First-principles data

Calculations on CaAl4O7 (C2/c) with HSE06, without spin-orbit coupling yield a computed photodiode Eg of 5.83 eV.
Calculations on AlSiCN (P3m1) with HSE06, without spin-orbit coupling yield a computed photodiode Eg of 4.41 eV.
Calculations on CaSb2Te4 (R-3m) (wavelength: 850, thickness: 1500, diameter: 30, bias: 3, gap: HSE06, bands: hse06, electron mobility: 120, hole mobility: 36) with HSE06, with r2SCAN's spin-orbit correction (remark: with an input set by hand) yield a computed photodiode Eg of 0.53 eV.
Calculations on BaAgBiSe3 (P21/m) with HSE06, with r2SCAN's spin-orbit correction yield a computed photodiode Eg of 0.96 eV.
With HSE06, with r2SCAN's spin-orbit correction, we obtain for GeTe2 (I-42d) a computed photodiode Eg of 0.62 eV.
With HSE06, without spin-orbit coupling, we obtain for PrSeBr (P21/c) (remark: 4f levels left out) a computed photodiode Eg of 2.97 eV.
Calculations on SrCaYBiO6 (P-1) with HSE06, with r2SCAN's spin-orbit correction yield a computed photodiode Eg of 3.85 eV.
Calculations on calcite-type ScBO3 with HSE06, without spin-orbit coupling yield a computed photodiode Eg of 6.30 eV.
Calculations on monazite-type CaSO4 (P21/c) with HSE06, without spin-orbit coupling yield a computed photodiode Eg of 8.21 eV.
Calculations on Na2Mg2(SO4)3 (C2/c) with HSE06, without spin-orbit coupling yield a computed photodiode Eg of 7.47 eV.
With HSE06, with r2SCAN's spin-orbit correction, we obtain for cubic antiperovskite Ca3SbN a computed photodiode Eg of 1.00 eV.
Calculations on P2Se3 (P21/c) with HSE06, with r2SCAN's spin-orbit correction yield a computed photodiode Eg of 2.47 eV.
With HSE06, with r2SCAN's spin-orbit correction, we obtain for stannite-type CuZn2GaSe4 a computed photodiode Eg of 1.76 eV.
Calculations on Ag2InGaO4 (C2/m) (wavelength: 355, thickness: 2000, diameter: 80, bias: 5, gap: HSE06, bands: semilocal) with HSE06, with r2SCAN's spin-orbit correction yield a computed photodiode Eg of 1.75 eV.
With HSE06, with r2SCAN's spin-orbit correction, we obtain for Cd5Se4S (P3m1) a computed photodiode Eg of 1.46 eV.
With HSE06, with r2SCAN's spin-orbit correction, we obtain for Ag2InGaTe2Se2 (C2) a computed photodiode Eg of 1.01 eV.